Formula & Symmetry & System & Functional & Mean distance from the Bi site to its 4 nearest neighbours [Å] \\
\hline
monoclinic InGaAl8As4Bi6 & Pm & - & r2SCAN & 2.724 \\
monoclinic In3Al3As4Bi2 & Cm & - & r2SCAN & 2.751 \\
tetragonal Cs2CuBiCl6 & I4/mmm & fixed Cs2CuAuCl6 cell & PBEsol & 2.671 \\
monoclinic BaHfBi2O8 & C2/m & - & HSE06 & 2.027 \\
monoclinic In8AlGaP6Bi4 & C2 & - & r2SCAN & 2.816 \\